Within HSE06 ΔSCF on r2SCAN+rVV10 geometries, an F atom (bonded to C, and to Hf of the surface; F-C 1.48 Å, F-surface Hf 2.35 Å) of intact adsorbed hexafluorobutadiene on pristine monoclinic HfO2(001) (coverage 0.95 per nm²) (remark: its lab check passed, but had no case like this; the surface is metastable, as it has a lower form; at best metastable, as a reacted form is lower; a bond of the surface opens) is found to have a core-level F 1s binding energy (from the vacuum level of the adsorbate-free surface, calibrated to one measured line) of 692.45 eV.